Compound  Space group  System  Theory  Result
Ni3Ir2PtCu9  Cm  -  PET-OMat-S (machine-learned potential)  lowest zone-centre optic mode frequency (negative when imaginary) 62.01 1/cm
B2Br3I3  P-6  at 3 gigapascals  MACE-MPA-0+D3(BJ) (machine-learned potential)  volume 30 A^3/atom